DFT results

Q: What does r²SCAN, against HSE06's band edges give for Au_Sn in Sn₇TiO₁₆ (Immm, No. 71)?
A: The defect's donor level, below the conduction-band bottom is 1.52 eV, the defect's acceptor level, above the valence-band top is 2.36 eV and the defect's deepest level, from the nearer band edge is 1.52 eV.

Q: What does r²SCAN, against HSE06's band edges give for interstitial Mg in beta-CdP2 (P43212)?
A: The defect's donor level, below the conduction-band bottom is 0.37 eV and the defect's deepest level, from the nearer band edge is 0.70 eV.

Q: What does a hydrogen-like model (on r²SCAN+rVV10's band mass) give for Caᵢ in ordered CdTe₀.₂Se₀.₈ (P3m1, No. 156) (remark: a hydrogen-like estimate)?
A: The defect's donor level, below the conduction-band bottom is 0.02 eV and the defect's deepest level, from the nearer band edge is 0.07 eV.

Task: estimate the a hydrogen-like model (on r²SCAN+rVV10's band mass) result for Lu_Sr in Bi₂Sr₄O (I4mm, No. 107) (remark: a hydrogen-like estimate).
Answer: defect's donor level, below the conduction-band bottom 0.01 eV and defect's deepest level, from the nearer band edge 0.01 eV

Q: What does r²SCAN, against HSE06's band edges give for Ir_Ge in BeZnGe₂N₄ (I4̄, No. 82)?
A: The defect's donor level, below the conduction-band bottom is 1.86 eV, the defect's acceptor level, above the valence-band top is 2.93 eV and the defect's deepest level, from the nearer band edge is 1.86 eV.

Q: What does a hydrogen-like model (on r²SCAN's band mass) give for Gaᵢ in Mg₃BN₃ (P6₃/mmc, No. 194) (remark: a hydrogen-like estimate)?
A: The defect's donor level, below the conduction-band bottom is 0.07 eV.

Task: estimate the r²SCAN, against HSE06's band edges result for Ag_In in ordered In₀.₂₅Al₀.₇₅N (Cm, No. 8).
Answer: defect's donor level, below the conduction-band bottom 2.74 eV

Task: estimate the r²SCAN, against HSE06's band edges result for Cuᵢ in ZrPbO₃ (Pbam, No. 55).
Answer: defect's donor level, below the conduction-band bottom 0.38 eV, defect's acceptor level, above the valence-band top 3.48 eV and defect's deepest level, from the nearer band edge 1.37 eV

Task: estimate the r²SCAN, against HSE06's band edges result for As_Si in modified spinel Mg₂SiO₄.
Answer: defect's donor level, below the conduction-band bottom 2.78 eV, defect's acceptor level, above the valence-band top 3.92 eV and defect's deepest level, from the nearer band edge 2.78 eV

Q: What does r²SCAN+rVV10, against HSE06's band edges give for Ge on Se's site in CdZn2Se3 (Cc)?
A: The defect's donor level, below the conduction-band bottom is 1.52 eV.

Q: What does r²SCAN, against HSE06's band edges give for Cd on Ge's site in Ag2GeS3 (Cmc21)?
A: The defect's donor level, below the conduction-band bottom is 1.02 eV, the defect's acceptor level, above the valence-band top is 0.78 eV and the defect's deepest level, from the nearer band edge is 0.78 eV.

Task: estimate the r²SCAN, against HSE06's band edges result for Oᵢ in monoclinic ZrO₂ (P2₁/c, No. 14).
Answer: defect's donor level, below the conduction-band bottom 4.22 eV, defect's acceptor level, above the valence-band top 2.34 eV and defect's deepest level, from the nearer band edge 2.34 eV

Task: estimate the r²SCAN, against HSE06's band edges result for interstitial Co in Ag2HgSiTe4 (I-42m).
Answer: defect's donor level, below the conduction-band bottom 0.08 eV and defect's deepest level, from the nearer band edge 0.23 eV

Q: What does r²SCAN+rVV10, against HSE06's band edges give for Feᵢ in ordered Sb₂Se₂.₆₂₅S₀.₃₇₅ (P1̄, No. 2)?
A: The defect's donor level, below the conduction-band bottom is 0.37 eV, the defect's acceptor level, above the valence-band top is 1.20 eV and the defect's deepest level, from the nearer band edge is 0.51 eV.

Q: What does r²SCAN, against HSE06's band edges give for Fᵢ in Zn₂BaO₃ (Immm, No. 71)?
A: The defect's donor level, below the conduction-band bottom is 2.54 eV, the defect's acceptor level, above the valence-band top is 0.77 eV and the defect's deepest level, from the nearer band edge is 0.77 eV.

Q: What does r²SCAN, against HSE06's band edges give for Liᵢ in ordered Ge₀.₇₅Si₀.₂₅O₂ (P3₂21, No. 154)?
A: The defect's donor level, below the conduction-band bottom is 0.94 eV and the defect's deepest level, from the nearer band edge is 0.94 eV.

Q: What does r²SCAN+rVV10, against HSE06's band edges give for interstitial Ca in monoclinic GeP (C2/m)?
A: The defect's donor level, below the conduction-band bottom is 0.57 eV and the defect's deepest level, from the nearer band edge is 0.54 eV.

Q: What does r²SCAN, against HSE06's band edges give for Znᵢ in SnZnAsP (I2₁2₁2₁, No. 24)?
A: The defect's donor level, below the conduction-band bottom is 0.13 eV and the defect's deepest level, from the nearer band edge is 0.46 eV.

Q: What does r²SCAN, against HSE06's band edges give for C on S's site in rock-salt MgS (Fm-3m)?
A: The defect's donor level, below the conduction-band bottom is 2.44 eV, the defect's acceptor level, above the valence-band top is 1.61 eV and the defect's deepest level, from the nearer band edge is 1.82 eV.

Q: What does r²SCAN, against HSE06's band edges give for Pᵢ in IrN₂ (P2₁/c, No. 14)?
A: The defect's donor level, below the conduction-band bottom is 0.46 eV and the defect's deepest level, from the nearer band edge is 0.46 eV.

Task: estimate the r²SCAN+rVV10, against HSE06's band edges result for Zn_In in In₂Se₅ (C2/m, No. 12).
Answer: defect's donor level, below the conduction-band bottom 1.46 eV, defect's acceptor level, above the valence-band top 0.25 eV, defect's deepest level, from the nearer band edge 0.25 eV, peak of the defect's emission 1.04 eV and defect's classical barrier to capture 1.16 eV

Task: estimate the r²SCAN, against HSE06's band edges result for Co on Si's site in 24R-SiC (R3m).
Answer: defect's donor level, below the conduction-band bottom 1.24 eV, defect's acceptor level, above the valence-band top 1.81 eV, defect's deepest level, from the nearer band edge 1.24 eV and defect's classical barrier to capture 1.07 eV

Task: estimate the r²SCAN, against HSE06's band edges result for Niᵢ in Ti₃La₄O₁₂ (R3̄, No. 148).
Answer: defect's donor level, below the conduction-band bottom 0.83 eV and defect's deepest level, from the nearer band edge 1.77 eV

Task: estimate the r²SCAN, against HSE06's band edges result for Rh on Si's site in Ge3Si (P-4m2).
Answer: defect's donor level, below the conduction-band bottom 0.61 eV, defect's acceptor level, above the valence-band top 0.66 eV and defect's deepest level, from the nearer band edge 0.30 eV